PaCl4 (I41/amd), (112) surface, ending in Cl over Cl and Pa; r2SCAN+rVV10; surface energy 0.2 J/m2
RhZnF5 (C2/c), missing fluorine atom (VF), 4e site at (0, 0.12, 0.25), most favorable growth conditions for the defect; r2SCAN with HSE06 band edges; formation energy with Fermi level at valence band top (charge +1) 0.46 eV; formation energy with Fermi level at valence band top (charge 0) 1.27 eV; formation energy with Fermi level at valence band top (charge -1) 3.33 eV
perovskite ScLaO3, lanthanum interstitial (La(i)); r2SCAN with HSE06 band edges (remark: further charges may be stable); unpaired electrons (charge +3) 0.00; unpaired electrons (charge +2) 1; unpaired electrons (charge +1) 2; unpaired electrons (charge -1) 0.00
NbKS2 (P63/mmc), arsenic dopant on a sulfur site (AsS), growth conditions most conducive to defect formation; r2SCAN with HSE06 band edges; formation energy with Fermi level at valence band top (charge 0) 1.27 eV; formation energy with Fermi level at valence band top (charge -1) 1.33 eV
Mn2La2O3Se2 (I4/mmm), (001) facet, half a layer of Se termination above Mn2O, from the bulk band edges; DFT-HSE06; ionization energy 6.2 eV
wurtzite AlN (P63mc), neutral Al vacancy, Al-rich; DFT-r2SCAN; defect formation energy 9.6 eV
YCoO3 (Pnma), interstitial Y; r2SCAN with HSE06 band edges (remark: further charges may be stable); unpaired electrons (charge +3) 0.00; unpaired electrons (charge +2) 1
Al2BiS4 (P4/nnc), (100) facet, 2 S termination above BiAl2; DFT-r2SCAN; filled surface states above valence top 0.35 eV; empty surface states below conduction bottom 0.56 eV; tensile surface stress averaged over directions 0.3 N/m
skutterudite Co2Ge3S3, (11-20) facet, half a layer of S termination above Ge and, on the other side, half a layer of S termination above Ge2S2; DFT-r2SCAN; mean surface energy 1.31 J/m²; mean tensile surface stress averaged over directions 0.2 N/m
SrBa5O6 (C2/m), lanthanum dopant on a strontium site (LaSr); r2SCAN with HSE06 band edges (remark: Its formation energy is below zero at every Fermi level, so either the crystal takes up this defect in bulk, or a competing phase that would limit it isn't listed); transition level above valence band (+1/0) 3.48 eV; transition level below conduction band (+1/0) 0.00 eV
Co13Ga3 (Amm2), (011) surface, ending in Co2Ga2 over 4 Co; DFT-r2SCAN; work function 4.3 eV
Cr6ScGe6 (Amm2), chromium–germanium anti-site defect pair, charge: 0; DFT-r2SCAN; energy to exchange two nearby atoms 2.01 eV
Ca10P6O24Te (P-3), (01-11) facet, O termination above Ca and O, from the bulk band edges; DFT-HSE06; electron affinity 0.3 eV
BaSrTi2O6 (P4/mmm), (101) surface, ending in half a plane of SrO over TiO2; DFT-r2SCAN; outer atoms move out from slab middle (O) -0.05 Å; outer atoms move out from slab middle (Sr) -0.20 Å
Cu2Pd3Co (P4/mmm), (100) facet, half a layer of CoCu2 termination above 3 Pd; DFT-r2SCAN; work function 4.6 eV
θ-CuGa2 (P4/mmm), (100) surface, ending in half a plane of Ga over Cu; DFT-r2SCAN; outer atoms move out from slab middle (Ga) -0.14 Å
Ca3TeO6 (P21/c), (010) surface, ending in O over O and CaO; DFT-r2SCAN; filled surface states above valence top 1.18 eV; empty surface states below conduction bottom 1.26 eV; tensile surface stress averaged over directions 0.2 N/m
In4AsP3 (Amm2), S on P's site, site 4d at 0 0.25 0.62; r2SCAN+rVV10 with HSE06 band edges; transition level above valence band (+1/0) 1.09 eV; transition level below conduction band (+1/0) 0.01 eV
beta-Ga2O3 (C2/m), Ge on Ga's site next to Sn on Ga's site; PBE0 (remark: at or just beyond a band edge in HSE06); transition level above valence band (+2/0) 4.69 eV; transition level below conduction band (+2/0) 0.22 eV
Gd2WO6 (P212121), Gd migration by the vacancy mechanism, charge: 3, path: the easiest that leads in all three directions; r2SCAN on a learned potential's paths; migration barrier in all three directions 2.66 eV
pyrochlore In2Ge2O7, chlorine dopant on an oxygen site (ClO), 48f site at (0.42, 0.12, 0.12); r2SCAN with HSE06 band edges (remark: further charges may be stable); transition level above valence band (+1/0) 3.08 eV; transition level below conduction band (+1/0) 0.01 eV
hexagonal La2O3 (P-3m1), oxygen–hafnium defect pair (O(i)–Hf(La)); DFT-r2SCAN (remark: the host may rearrange around Hf_La–O_i(-3)); metastable transition level above valence band (-2/-3) 4.51 eV
6H-WCr2Ba3O9 (P63/mmc), (10-12) facet, half a layer of Ba termination above BaO2; r2SCAN+U; surface energy 1.3 J/m2
monoclinic ZrO2, calcium–aluminum defect pair (CaZr–AlZr); DFT-HSE06 (remark: the host may rearrange around Al_Zr–Ca_Zr(-1); the host may rearrange around Ca_Zr(0)); binding energy (positive if they attract) (Al_Zr(-1) + Ca_Zr(0) → Al_Zr–Ca_Zr(-1)) 1.31 eV
GaAlSb2 (I-42d), C on Sb's site, in the growth that favours it most; r2SCAN+rVV10 with HSE06 band edges; formation energy with Fermi level in mid gap 1.80 eV
Sn4Mn4La3 (Immm), (001) facet, half a layer of La termination above 2 Mn and, on the other side, half a layer of La termination above LaSn2; DFT-r2SCAN; mean surface energy 1.10 J/m²; mean tensile surface stress averaged over directions 0.5 N/m
C8H12MgN2O8 (P21/c), (010) facet, O (out of CO) termination above O, half a layer of H, C (out of CO), 2 C, 2 H, CH3ON, MgO2, CH3ON, 2 H, 2 C, CO, O, 2 H, O, CO and 2 C, from the bulk band edges; DFT-HSE06; electron affinity 3.3 eV
Sr3Sb2Te2S4 (R-3m); r2SCAN+rVV10; layer electron affinity 4.12 eV; layer thickness between outermost nuclei 17.27 Å; layer strain when freed 0.0 %; layer spacing in the crystal 20.45 Å; shortest contact between layers 4.00 Å
stannite SnCdCu2Te4, (110) facet, Cu2Te2 termination above CdSnTe2, from the bulk band edges; r2SCAN+rVV10; ionization energy 5.2 eV
inverse perovskite InSc3N, neutral missing nitrogen atom (VN), N-rich regime; DFT-r2SCAN; unrelaxed formation energy 5.36 eV
Al13La16 (P-62m), (0001) facet, 3 La termination above Al; DFT-r2SCAN; work function 2.2 eV
TlLiO (Pmmn); r2SCAN+rVV10; volume 16 Å³/atom